Simulation summary

Calculations on Ni_{Hf} in m-HfO₂ (net spin 1 μB at charge +1 and 2 μB at charge 0) with DD-r2SCAN (remark: the same atoms are lower as another defect; the spin is unsure) yield a (+1/0) CTL above the VBM of 0.79 eV and a donor ionization energy (+1/0) of 5.79 eV.